Relaxed structures from a DFT study of Cl on S's site at the perfect screw dislocation in ZnS (F-43m)

They can include metastable forms and reference structures, such as a clean host or a free molecule. Learned potentials proposed many of the starting structures, and made any amorphous part.

The defect in the dipole's cell (ClS287Zn288, charge -1), relaxed in r2SCAN:
576
Lattice="20.1315 -18.6379 1.9058 19.5898 18.6379 -1.9058 0 0 15.2456" pbc="T T T"
S 11.736 8.921 -0.891
Zn 27.183 9.742 -0.761
Zn 24.981 6.633 -0.655
Zn 13.939 9.676 -0.661
S 16.162 5.788 -0.592
S 24.977 8.973 -0.612
S 13.935 12.001 -0.603
S 22.779 5.854 -0.541
Zn 18.36 6.581 -0.52
S 18.358 8.914 -0.529
Zn 20.554 9.708 -0.513
S 20.545 12.04 -0.398
Zn 16.124 12.783 -0.429
Zn 22.738 12.835 -0.44
S 16.092 15.107 -0.198
S 22.695 15.165 -0.215
Zn 18.271 15.907 -0.146
S 1.884 -0.382 0.15
Zn 4.062 0.427 0.207
Zn 37.171 0.357 0.228
Zn 25.142 -2.682 0.28
S 34.984 -0.439 0.301
Zn 11.922 -2.739 0.399
S 8.472 -0.347 0.406
S 4.033 2.749 0.439
Zn 30.8 0.491 0.469
Zn 6.222 3.538 0.619
Zn 32.772 3.517 0.608
S 6.224 5.862 0.672
S 29.522 -3.339 0.769
Cl 28.581 -0.011 0.818
S 30.583 2.783 0.781
S 32.734 5.841 0.764
Zn 29.606 -5.679 0.878
Zn 8.432 6.614 0.9
Zn 28.292 6.604 1.004
Zn 10.625 9.733 0.981
Zn 9.792 -5.761 1.119
S 10.656 2.682 1.074
S 12.85 5.786 1.14
S 28.287 8.947 1.115
Zn 10.637 0.356 1.164
S 26.092 5.841 1.22
S 7.589 -6.555 1.297
Zn 12.865 3.451 1.282
Zn 26.143 3.484 1.325
Zn 15.051 6.564 1.296
S 15.049 8.895 1.255
Zn 23.865 9.733 1.311
S 9.806 -3.427 1.357
S 19.47 5.819 1.39
Zn 21.669 6.61 1.369
S 21.665 8.946 1.384
Zn 17.245 9.682 1.373
S 23.857 12.069 1.443
S 17.286 2.689 1.457
S 23.913 2.748 1.458
Zn 19.484 3.486 1.5
S 17.238 12.012 1.472
Zn 19.428 12.806 1.519
Zn 5.291 -2.665 1.626
Zn 31.676 -2.702 1.567
S 15.132 -0.451 1.579
Zn 17.322 0.358 1.672
Zn 24.02 0.423 1.735
S 19.389 15.134 1.739
Zn 21.572 15.937 1.72
S 21.794 -0.371 1.758
S 19.66 -3.499 2.067
Zn 15.256 -2.757 2.079
Zn 21.853 -2.694 2.095
S 5.17 -0.358 2.096
S 38.309 -0.411 2.097
Zn 0.769 0.393 2.077
S 26.162 -3.569 2.19
S 17.558 -15.95 2.349
Zn 19.749 -15.157 2.309
S 17.514 -6.623 2.348
Zn 19.707 -5.825 2.294
S 13.082 -3.552 2.311
Zn 33.822 0.326 2.263
Zn 7.34 0.45 2.315
S 19.738 -12.827 2.421
Zn 21.932 -12.039 2.439
S 21.919 -9.713 2.428
Zn 17.528 -8.951 2.444
S 24.082 -6.621 2.374
S 31.62 -0.448 2.405
Zn 15.345 -12.054 2.519
Zn 24.118 -8.935 2.503
Zn 13.102 -5.868 2.549
Zn 26.285 -5.843 2.482
S 33.839 2.672 2.485
S 7.336 2.766 2.537
S 15.331 -9.727 2.571
Zn 28.309 -2.44 2.61
S 28.558 -9.695 2.702
Zn 31.59 6.574 2.702
S 30.749 -6.578 2.793
Zn 29.334 3.422 2.758
S 9.54 5.814 2.836
Zn 10.898 -8.918 2.852
Zn 9.539 3.482 2.935
S 29.398 5.787 2.868
S 11.734 8.914 2.917
S 10.898 -6.58 2.979
Zn 11.744 6.584 3.019
Zn 27.18 9.734 3.048
S 27.236 2.521 3.096
Zn 24.988 6.616 3.135
Zn 13.935 9.676 3.146
Zn 6.469 -5.788 3.236
Zn 32.941 -5.835 3.191
S 11.807 -0.517 3.22
S 13.969 2.656 3.219
S 16.159 5.787 3.216
S 24.977 8.958 3.194
S 13.934 12.002 3.198
Zn 16.167 3.453 3.339
S 22.779 5.844 3.265
Zn 18.357 6.581 3.287
S 18.355 8.915 3.28
Zn 20.551 9.708 3.295
S 32.937 -3.522 3.412
Zn 8.591 -2.621 3.415
Zn 13.984 0.315 3.434
S 20.594 2.719 3.414
Zn 22.797 3.504 3.357
S 20.543 12.041 3.411
Zn 16.122 12.785 3.381
Zn 22.737 12.834 3.369
S 6.421 -3.449 3.483
Zn 35.106 -2.749 3.63
Zn 27.416 -0.5 3.588
S 18.45 -0.41 3.603
Zn 20.649 0.388 3.628
S 16.095 15.109 3.615
S 22.695 15.165 3.595
S 25.04 -0.401 3.68
Zn 18.273 15.91 3.667
S 16.366 -3.537 4.003
S 22.922 -3.504 4.037
Zn 18.55 -2.729 3.952
S 1.884 -0.381 3.961
Zn 4.062 0.426 4.019
Zn 37.186 0.364 4.029
Zn 25.121 -2.718 4.051
S 35.006 -0.439 4.097
S 20.865 -15.919 4.202
S 20.798 -6.612 4.216
Zn 11.919 -2.742 4.21
S 8.472 -0.35 4.218
Zn 16.442 -15.184 4.28
Zn 23.054 -15.121 4.255
S 23.047 -12.793 4.349
Zn 18.631 -12.061 4.336
S 18.625 -9.73 4.349
Zn 20.821 -8.938 4.328
Zn 16.403 -5.861 4.25
Zn 22.997 -5.822 4.258
S 4.032 2.749 4.251
S 16.436 -12.849 4.41
S 25.244 -9.682 4.427
S 14.211 -6.646 4.444
S 27.447 -6.578 4.432
Zn 32.711 3.444 4.424
Zn 6.221 3.535 4.432
Zn 25.246 -12.007 4.472
Zn 14.208 -8.976 4.491
Zn 30.496 0.346 4.529
S 6.223 5.859 4.486
Zn 27.449 -8.898 4.582
S 29.748 -3.535 4.585
S 30.511 2.677 4.621
S 32.707 5.786 4.578
S 12.002 -9.721 4.727
Zn 29.671 -5.816 4.71
Zn 8.43 6.607 4.713
Zn 28.283 6.586 4.793
Zn 10.636 9.681 4.816
Zn 9.789 -5.765 4.931
S 10.656 2.68 4.886
Zn 26.15 3.421 4.942
S 28.283 8.933 4.922
Zn 10.637 0.354 4.975
S 12.849 5.783 4.953
S 26.093 5.798 5.002
S 7.587 -6.562 5.108
Zn 12.866 3.448 5.093
Zn 15.051 6.562 5.106
S 15.048 8.893 5.064
Zn 23.863 9.731 5.111
S 9.805 -3.431 5.168
S 19.467 5.818 5.198
Zn 21.667 6.609 5.167
S 21.662 8.946 5.191
Zn 17.244 9.681 5.183
S 17.282 2.688 5.265
S 23.908 2.737 5.256
Zn 19.48 3.484 5.303
S 17.238 12.011 5.281
S 23.855 12.068 5.252
Zn 19.427 12.807 5.33
Zn 31.804 -2.797 5.389
Zn 5.29 -2.665 5.437
S 15.129 -0.453 5.388
Zn 17.318 0.357 5.474
Zn 23.919 0.411 5.513
Zn 21.575 15.94 5.53
S 21.726 -0.387 5.572
S 19.392 15.135 5.55
S 28.47 -0.332 5.684
S 19.647 -3.51 5.885
Zn 15.253 -2.759 5.89
Zn 21.837 -2.704 5.909
S 5.172 -0.358 5.907
S 38.31 -0.408 5.907
Zn 0.77 0.397 5.888
S 26.306 -3.439 6.044
Zn 19.754 -15.149 6.121
Zn 19.698 -5.835 6.108
S 13.08 -3.556 6.122
Zn 33.886 0.319 6.061
Zn 7.341 0.449 6.126
S 17.565 -15.945 6.163
S 19.746 -12.819 6.234
S 21.939 -9.692 6.24
S 17.506 -6.635 6.161
S 24.132 -6.568 6.185
S 31.744 -0.525 6.243
Zn 15.317 -12.083 6.33
Zn 21.94 -12.022 6.252
Zn 17.515 -8.964 6.256
Zn 24.139 -8.895 6.312
Zn 26.34 -5.762 6.294
Zn 28.515 -2.613 6.252
S 33.839 2.662 6.294
S 7.337 2.765 6.349
S 15.319 -9.749 6.382
Zn 13.098 -5.873 6.361
S 28.557 -9.703 6.517
Zn 31.595 6.577 6.51
S 30.777 -6.64 6.648
Zn 29.381 3.466 6.569
S 9.541 5.811 6.649
Zn 10.892 -8.926 6.661
Zn 9.54 3.479 6.748
S 29.394 5.814 6.681
S 11.744 8.895 6.75
S 10.895 -6.587 6.79
Zn 11.749 6.568 6.841
Zn 24.986 6.608 6.906
Zn 27.178 9.734 6.851
Zn 32.965 -5.885 7.02
Zn 6.466 -5.789 7.044
S 11.807 -0.518 7.031
S 13.969 2.656 7.032
S 27.164 2.8 6.965
S 16.158 5.787 7.028
S 24.976 8.954 6.991
Zn 13.947 9.655 6.968
S 13.95 11.978 7.03
Zn 16.167 3.452 7.15
Zn 22.791 3.514 7.144
S 22.777 5.849 7.067
Zn 18.357 6.581 7.097
S 18.353 8.915 7.092
Zn 20.55 9.708 7.103
Zn 8.588 -2.622 7.226
Zn 13.985 0.315 7.245
S 20.589 2.724 7.221
S 20.54 12.042 7.223
Zn 16.134 12.775 7.199
Zn 22.734 12.837 7.177
S 32.97 -3.574 7.276
S 6.418 -3.449 7.295
Zn 27.136 0.51 7.341
S 18.426 -0.413 7.416
Zn 20.612 0.395 7.441
S 16.111 15.098 7.439
S 22.692 15.167 7.408
Zn 35.127 -2.757 7.458
S 24.995 -0.355 7.466
Zn 18.285 15.907 7.483
S 16.36 -3.54 7.816
S 22.968 -3.471 7.841
Zn 18.541 -2.731 7.765
S 1.888 -0.378 7.77
Zn 4.066 0.431 7.829
Zn 37.195 0.363 7.848
Zn 25.168 -2.666 7.89
S 35.02 -0.448 7.927
S 20.868 -15.914 8.014
S 20.817 -6.598 8.025
Zn 11.918 -2.743 8.021
S 8.472 -0.351 8.03
Zn 16.439 -15.182 8.089
Zn 23.056 -15.114 8.066
Zn 18.63 -12.057 8.145
Zn 20.827 -8.927 8.137
Zn 16.4 -5.864 8.062
Zn 23.015 -5.797 8.064
S 4.035 2.754 8.061
S 16.434 -12.848 8.22
S 23.05 -12.786 8.161
S 18.63 -9.725 8.159
S 25.248 -9.667 8.237
S 27.449 -6.558 8.246
Zn 30.476 0.322 8.249
Zn 32.711 3.439 8.228
Zn 6.224 3.543 8.242
Zn 25.247 -11.995 8.281
Zn 14.209 -8.979 8.301
S 14.209 -6.65 8.255
S 29.678 -3.46 8.317
S 6.225 5.868 8.296
Zn 27.454 -8.889 8.389
S 30.508 2.665 8.421
S 32.706 5.783 8.387
S 12.003 -9.721 8.537
Zn 29.657 -5.782 8.484
Zn 8.434 6.617 8.522
Zn 28.288 6.615 8.61
Zn 10.632 9.714 8.618
Zn 9.788 -5.766 8.74
S 10.658 2.679 8.698
S 28.284 8.955 8.734
Zn 10.638 0.353 8.787
S 12.852 5.782 8.775
S 26.071 5.899 8.833
S 7.586 -6.562 8.916
Zn 12.868 3.446 8.91
Zn 26.052 3.576 8.862
Zn 15.056 6.557 8.924
S 15.052 8.888 8.889
Zn 23.863 9.738 8.908
S 9.804 -3.432 8.978
S 19.468 5.821 9.008
Zn 21.667 6.612 8.975
S 21.665 8.948 8.999
Zn 17.248 9.677 9.001
S 17.282 2.689 9.078
S 23.871 2.764 9.076
Zn 19.479 3.487 9.113
S 17.238 12.007 9.105
S 23.856 12.073 9.057
Zn 19.428 12.805 9.147
Zn 5.288 -2.663 9.248
Zn 31.785 -2.749 9.166
S 15.125 -0.452 9.202
S 28.337 -0.358 9.164
Zn 17.311 0.359 9.293
Zn 23.88 0.439 9.328
Zn 21.571 15.937 9.347
S 21.708 -0.379 9.377
S 19.387 15.133 9.374
S 19.657 -3.505 9.69
Zn 15.25 -2.758 9.701
Zn 21.847 -2.698 9.712
S 5.17 -0.356 9.718
S 38.327 -0.41 9.719
Zn 0.783 0.399 9.699
Zn 19.753 -15.147 9.932
Zn 19.704 -5.831 9.916
S 13.078 -3.554 9.933
S 26.279 -3.442 9.871
Zn 33.85 0.32 9.863
Zn 7.34 0.452 9.937
S 17.564 -15.945 9.972
S 19.745 -12.816 10.044
S 17.512 -6.632 9.971
S 24.13 -6.563 9.997
Zn 28.446 -2.597 10.035
S 31.677 -0.5 10.037
Zn 15.317 -12.083 10.141
Zn 21.94 -12.019 10.063
S 21.939 -9.688 10.051
Zn 17.519 -8.962 10.066
Zn 24.138 -8.892 10.125
Zn 26.336 -5.774 10.118
S 33.834 2.662 10.102
S 15.321 -9.749 10.193
Zn 13.1 -5.87 10.171
S 7.338 2.769 10.158
S 28.559 -9.689 10.325
Zn 31.6 6.583 10.318
S 30.764 -6.596 10.435
Zn 29.387 3.481 10.363
Zn 10.897 -8.918 10.471
S 9.543 5.817 10.457
S 29.395 5.824 10.487
S 10.897 -6.58 10.601
Zn 9.541 3.484 10.557
S 11.733 8.925 10.56
Zn 11.745 6.591 10.651
Zn 24.956 6.674 10.742
Zn 27.181 9.752 10.664
Zn 32.963 -5.87 10.825
S 11.809 -0.515 10.845
S 13.973 2.656 10.847
S 27.169 2.805 10.752
S 16.165 5.785 10.844
S 24.969 9.001 10.809
Zn 13.94 9.671 10.78
S 13.93 11.997 10.846
Zn 6.468 -5.784 10.852
S 22.769 5.863 10.886
Zn 18.363 6.578 10.913
S 18.362 8.912 10.906
Zn 20.558 9.705 10.917
Zn 8.59 -2.618 11.036
Zn 27.146 0.487 10.952
S 20.58 2.727 11.038
Zn 16.172 3.451 10.967
Zn 22.769 3.529 10.979
S 20.547 12.038 11.035
Zn 16.12 12.781 11.014
Zn 22.741 12.832 10.99
S 32.953 -3.554 11.057
S 6.42 -3.445 11.104
Zn 13.986 0.315 11.062
S 18.431 -0.41 11.231
S 24.992 -0.339 11.245
S 22.697 15.163 11.219
Zn 35.122 -2.758 11.263
Zn 20.617 0.399 11.266
S 16.078 15.105 11.262
Zn 18.261 15.906 11.3
S 16.362 -3.538 11.624
S 22.962 -3.465 11.65
Zn 18.542 -2.729 11.57
S 1.885 -0.38 11.588
Zn 4.063 0.429 11.642
Zn 37.206 0.366 11.647
Zn 25.153 -2.646 11.718
S 35.028 -0.443 11.707
S 20.872 -15.912 11.823
S 20.817 -6.595 11.836
Zn 11.921 -2.739 11.833
S 8.472 -0.347 11.84
Zn 16.438 -15.184 11.897
Zn 23.059 -15.111 11.876
Zn 20.828 -8.925 11.949
Zn 16.403 -5.861 11.871
Zn 23.014 -5.793 11.88
S 4.034 2.752 11.872
S 16.434 -12.849 12.03
S 23.052 -12.783 11.971
Zn 18.63 -12.056 11.956
S 18.632 -9.723 11.97
S 25.248 -9.663 12.049
Zn 32.722 3.453 12.038
Zn 25.249 -11.992 12.092
Zn 14.212 -8.975 12.111
S 14.212 -6.646 12.065
S 27.449 -6.554 12.06
S 29.668 -3.44 12.109
Zn 30.471 0.355 12.052
Zn 6.224 3.54 12.052
S 6.227 5.865 12.104
Zn 27.454 -8.886 12.202
S 30.515 2.691 12.22
S 32.711 5.795 12.197
S 12.005 -9.716 12.347
Zn 29.655 -5.766 12.293
Zn 8.435 6.615 12.332
Zn 28.293 6.631 12.421
Zn 10.62 9.748 12.433
S 10.658 2.683 12.509
S 28.287 8.969 12.543
Zn 9.791 -5.757 12.551
Zn 10.637 0.357 12.598
Zn 26.047 3.62 12.642
S 12.852 5.787 12.579
S 26.069 5.933 12.631
S 7.588 -6.547 12.728
S 28.328 -0.403 12.745
Zn 12.867 3.451 12.718
Zn 15.055 6.562 12.733
S 15.053 8.893 12.694
Zn 23.865 9.74 12.746
S 9.806 -3.425 12.79
S 19.472 5.82 12.827
Zn 21.669 6.615 12.804
S 21.667 8.949 12.819
Zn 17.249 9.679 12.809
S 17.287 2.689 12.895
S 23.883 2.768 12.884
Zn 19.483 3.487 12.941
S 17.241 12.008 12.909
S 23.858 12.075 12.878
Zn 31.788 -2.769 12.965
S 15.133 -0.45 13.017
Zn 19.431 12.804 12.954
Zn 5.291 -2.664 13.06
Zn 17.322 0.359 13.113
S 21.733 -0.372 13.191
Zn 23.912 0.437 13.154
S 19.39 15.132 13.175
Zn 21.574 15.936 13.154
S 19.648 -3.503 13.496
Zn 15.257 -2.756 13.513
Zn 21.833 -2.694 13.519
S 5.171 -0.357 13.53
S 38.304 -0.411 13.537
Zn 0.766 0.392 13.515
Zn 33.92 0.348 13.646
Zn 19.759 -15.146 13.741
Zn 19.703 -5.829 13.727
S 13.083 -3.549 13.744
S 26.286 -3.434 13.667
Zn 7.341 0.452 13.748
S 17.57 -15.943 13.778
S 17.511 -6.629 13.78
S 24.128 -6.56 13.809
S 31.75 -0.475 13.77
S 19.748 -12.815 13.854
Zn 21.942 -12.018 13.874
S 21.941 -9.687 13.862
Zn 17.52 -8.959 13.877
Zn 24.14 -8.891 13.939
Zn 26.332 -5.769 13.934
Zn 28.468 -2.625 13.889
S 33.854 2.684 13.908
Zn 15.323 -12.076 13.952
S 15.323 -9.743 14.003
Zn 13.104 -5.865 13.982
S 7.337 2.768 13.97
S 28.56 -9.693 14.132
Zn 31.609 6.603 14.129
Zn 29.423 3.515 14.173
Zn 10.901 -8.908 14.281
S 30.731 -6.554 14.266
S 9.541 5.817 14.269
S 29.407 5.855 14.295
S 10.9 -6.572 14.411
Zn 27.129 0.63 14.426
Zn 9.54 3.484 14.369
S 27.185 2.904 14.512
Zn 11.744 6.589 14.455
Zn 32.938 -5.85 14.645
Zn 6.471 -5.784 14.669
S 11.809 -0.515 14.655
S 13.971 2.657 14.655
Zn 8.592 -2.617 14.849
Zn 16.169 3.453 14.778
Zn 22.798 3.519 14.807
S 32.882 -3.535 14.9
S 6.422 -3.445 14.918
Zn 13.986 0.316 14.872
S 20.599 2.724 14.856
S 18.454 -0.407 15.047
S 25.091 -0.338 15.042
Zn 35.066 -2.752 15.086
Zn 20.65 0.395 15.095
S 16.368 -3.533 15.437
S 22.94 -3.465 15.445
Zn 18.551 -2.726 15.387
S 20.865 -15.918 15.635
S 20.811 -6.596 15.645
Zn 16.456 -15.172 15.705
Zn 23.054 -15.119 15.687
Zn 16.407 -5.856 15.683
Zn 23.009 -5.793 15.694
S 16.442 -12.839 15.84
S 23.049 -12.792 15.781
Zn 18.637 -12.052 15.766
S 18.631 -9.721 15.78
Zn 20.827 -8.925 15.76
Zn 25.247 -12.004 15.902
S 25.247 -9.678 15.858
Zn 14.218 -8.965 15.922
S 14.216 -6.638 15.876
S 27.443 -6.577 15.862
Zn 27.456 -8.901 16.011
S 12.011 -9.699 16.157
